An O atom (bonded to 1 In and 3 Zn; to 1 In and 2 Zn without the defect; 2.57 Å from the defect) at interstitial H (charge -1; as H on metal; nearest metals In at 1.8 Å, Ga at 2.7 Å, Zn at 2.9 Å, Ga at 2.9 Å and In at 2.9 Å) in amorphous InGaZnO$_{4}$ generated with a cooling rate of 3 K/ps was studied in LAK on r²SCAN geometries (remark: such values missed their lab check; a learned potential made the glass; usually not the lowest form at this charge; includes a lasting rearrangement of the glass), where its quadrupole coupling C_Q of ¹⁷O equals -1.72 MHz.